Calculated properties

Formula & Space group & Functional & Remark & Mixing enthalpy with respect to P63/mmc TiS and P63/mmc VS [meV/atom] \\
\hline
TiV5S6 & P-31m & RPA@r2SCAN & doubtful: the cell and its end members may not have kept one structure & 7.961 \\